First-principles data

Ba2MgSn6 in P-3m1, (10-10) surface, 12.0 Å film
functional: r2SCAN
remark: doubtful
density of states within about 0.2 eV of the Fermi level: 0.355 states/eV per atom

YbZnSn in P6_3mc, #186, (10-10) facet, 11.9 Å slab
functional: r2SCAN
remark: doubtful
density of states within about 0.2 eV of the Fermi level: 2.844 states/eV per atom